Formula & System & Functional & Remark & N 1s XPS peak position on a binding-energy scale zeroed at the adsorbate-free surface's vacuum level and calibrated with one measured line [eV] & Binding energy offset of the nitrogen 1s photoemission peak from the substrate's own peak [eV] \\
\hline
β-Si$_3$N$_4$(0001) surface with 6.0 NH$_2$ and 6.0 NH groups per nm² & surface N atom (bonded to 2 H and Si, and to N of the adsorbate; level with the adsorbate-free surface's top heavy atom) beside intact adsorbed NH, adsorbate coverage of 0.67 per nm² & PBEsol ΔSCF on r2SCAN+rVV10 geometries & its lab check passed, but had no case like this; at best metastable, as a reacted form is lower & 405.22 & 4.67 \\